First-principles data

A 2D slab of 3R-tungsten disulfide (3 layers) was studied in rev-vdW-DF2, where its computed Eg (direct) equals 1.763 eV. In experiments on bulk WS2 (3R, R3m), the smallest direct gap is 2.06 eV (77 K, A exciton transition energy, exciton binding not added). Within PBE, a (100)-oriented BiO8Si2Ta surface (space group I-4m2, no. 119) (6.9 Å film) is found to have a computed bandgap of 2.8 eV. A titanium substitutional on hafnium in CHfZr (space group Pmn2_1, no. 31) (1 in 8) was studied in PBE, where its electronic density of states near the Fermi level (within about 0.4 eV) equals 0.655 states/eV per atom. The (010) surface of β-TaNO (space group P21/c) (5.0 Å film) was studied in HSE06@PBE, where its computed bandgap equals 1.7 eV. In the lab, bulk TaNO (P21/c) shows a band gap of 2.5 eV (approximate value). A 2D slab of titanium trisulfide (space group P2_1/m, no. 11) (1 layer) was studied in CHGNet 0.3.0+D3(BJ) (machine-learned potential), where its cleaving energy equals 0.4 J/m². A neutral nickel vacancy (site 2 of 3) in Co2Ni3PtSi6 (space group Pm, no. 6) (24-atom cell) was studied in r2SCAN, where its electronic density of states near the Fermi level (within about 0.4 eV) equals 0.284 states/eV per atom. Within PBE, a (110)-oriented lithium metasilicate surface (space group Cmc2_1, no. 36) (13.7 Å film) is found to have an electron affinity χ of 2.4 eV. Ga3PAsSb (space group P3m1) was studied in r2SCAN+rVV10, where its electronic density of states near the Fermi level (within about 0.4 eV) equals 0.027 states/eV per atom. Within r2SCAN+D4, AlInS3 (space group R32, no. 155) is found to have a mh* (harmonic average over directions) of 0.674 mₑ. A gallium substitutional on silicon (site 1 of 2) in HfO8Si2Zr (space group I-4m2, no. 119) (1 in 6) was studied in PBEsol, where its unit-cell parameter a equals 6.599 Å, its length of lattice vector c equals 6.066 Å, its mean distance between the dopant and its 4 nearest neighbours equals 1.794 Å and its per-atom volume change ΔV/V0 equals 1.864 %. A neutral native carbon interstitial in CGe2Si3 (space group P3m1, no. 156) (24-atom cell) was studied in PBE, where its electronic density of states near the Fermi level (within about 0.4 eV) equals 0.248 states/eV per atom. The (001) surface of C54 TiSi2 (space group Fddd) (8.6 Å film) was studied in LDA, where its electronic density of states near the Fermi level (within about 0.2 eV) equals 0.726 states/eV per atom. Within r2SCAN, PtRu3 (space group Imm2, no. 44) is found to have a unit-cell parameter a of 2.726 Å, a length of lattice vector b of 8.657 Å, a length of lattice vector c of 4.721 Å, a crystallographic density Dx of 14.86 g/cm3, an average nearest-neighbor distance of 2.651 Å and a separation of the closest pair of atoms of 2.648 Å. Ga substituting for Sn in SnMgO2 (space group P21/m) (1 in 8) was studied in WC, where its total spin magnetic moment of the cell equals 1 μ_B and its largest local spin magnetic moment μ_spin equals 0.462 μ_B. Within vdW-DF, a (11-20)-oriented ferroelectric lithium tantalate surface (5.2 Å film) is found to have an IP of 6.4 eV. A gallium substitutional on tin (site 1 of 2) in MoS8Sn2W (space group Pmm2, no. 25) (1 in 4) was studied in optB88-vdW, where its electronic density of states near the Fermi level (within about 0.4 eV) equals 0.381 states/eV per atom.